First-principles data

r2SCAN with HSE06 band edges gives S-site F (F_S) in pyrite-type CdS2 (space group #205) (at the chemical potential limit most favorable to the defect) a formation energy E_f of the defect with charge -1 for a Fermi level at the top of the valence band of 1.44 eV.